First-principles data

Calculations on rhombohedral CaGa2Sb2O7 (space group R32) with DFT-r2SCAN (remark: signs depend on the cell's orientation) yield an ions' part of the Pockels coefficient (r11) of 2.29 pm/V and an ions' part of the Pockels coefficient (r41) of 0.75 pm/V.
With DFT-r2SCAN, we obtain for double perovskite Ca2GaTaO6 a highest phonon frequency of 827 cm-1, a mean phonon frequency of 345 cm-1, a Debye temperature of the mean phonon frequency of 661 K, a widest phonon gap of 106 cm-1, a zero point energy of 64.1 meV/atom and an isochoric specific heat at 298 K of 0.456 J/(g K).
Calculations on trigonal Pb3Ga3SbSi2O14 (space group P321) with DFT-r2SCAN yield a formation energy of -2.10 eV/atom.
With r²SCAN+rVV10, we obtain for cubic Zn4Te3Se (space group P-43m) a mean linear thermal expansion (1000 K) of 8.8 ppm/K and a mean linear thermal expansion (1300 K) of 8.8 ppm/K.
With DFT-r2SCAN, we obtain for Hf3Ge2 (space group P4/mbm) a percent change of axes for 1 percent of volume (a) of 0.30 and a percent change of axes for 1 percent of volume (c) of 0.40.
With r²SCAN+SOC, we obtain for n-type carriers in tetragonal MnAlSi (space group I4mm) (remark: The undoped crystal's own electrons and holes change the coefficient by 10 μV/K or more up to 10¹⁸ per cm³ at 600 K and up to 10¹⁹ at 900 K, and the second set's often at heavier doping and lower temperature too. Those values hang on the gap, and on giving electrons and holes the same relaxation time. HSE06 gives these bands a gap of 2.00 eV) a Seebeck coefficient at 900 K (doping 1e+18 per cm³) of -171 μV/K, a Seebeck coefficient at 900 K (doping 1e+19 per cm³) of -480 μV/K, a Seebeck coefficient at 900 K (doping 1e+20 per cm³) of -434 μV/K and a Seebeck coefficient at 900 K (doping 1e+21 per cm³) of -241 μV/K.
With r²SCAN+rVV10, we obtain for Ba3MnUS6 (space group R-3c) (at 300 K) a lattice thermal conductivity within one 100 nm grain (a) of 1.2 W/(m K), a lattice thermal conductivity within one 100 nm grain (b) of 1.2 W/(m K) and a lattice thermal conductivity within one 100 nm grain (c) of 1.7 W/(m K).
With DFT-r2SCAN, we obtain for orthorhombic Sr2TaO3N (space group Immm) a volume of 14.7 Å³/atom.